PbTi(BO₃)₂ [R-3] by r2SCAN, on the structure from HSE06 → r2SCAN electronic dielectric constant ε∞ 4.65
Na₂B₂O₃(OH)₂ [P2/c] by r2SCAN, on the structure from HSE06 → r2SCAN electronic dielectric constant ε∞ 2.32
calcium metatantalate [P-31m] by r2SCAN, on the structure from r2SCAN → r2SCAN electronic dielectric constant ε∞ 3.97
Hg₂Nb₂O₆Se [C2] by r2SCAN, on the structure from r2SCAN → r2SCAN electronic dielectric constant ε∞ 6.39
BaSrNH [R3m] by r2SCAN, on the structure from r2SCAN+rVV10 → r2SCAN electronic dielectric constant ε∞ 5.71
NaPF6 [P1] by r2SCAN, on the structure from r2SCAN+rVV10 → r2SCAN electronic dielectric constant ε∞ 1.63
lead bismuth oxyiodide [Cmcm] by r2SCAN, on the structure from HSE06 → r2SCAN electronic dielectric constant ε∞ 6.16
NaSbBr₂F₂ [P-1] by r2SCAN, on the structure from r2SCAN → r2SCAN electronic dielectric constant ε∞ 3.55